Simulation summary

| compound | system | method | remark | result |
|---|---|---|---|---|
| beta-Ga2O3 | In–S complex (In(Ga)–S(O)), charge state +1, S = 1/2, at the O site coordinated by 3 Ga (mean bond length 1.91 Å) and the Ga site coordinated by 6 O (mean bond length 2.00 Å), approximately C1 symmetry | DD-PBE0 on HSE06 geometries | this charge is never the stable one | total gallium spin population 0.00 electrons; total indium spin population 0.04 electrons; total oxygen spin population 0.49 electrons; total sulfur spin population 0.48 electrons |
| GaN | In–Mn complex (In(Ga)–Mn(Ga)), spin-3/2 center with charge +1 and roughly C1 symmetry | DD-PBE0 on HSE06 geometries | - | total gallium spin population 0.10 electrons; total indium spin population 0.01 electrons; total manganese spin population 2.98 electrons; total nitrogen spin population -0.09 electrons |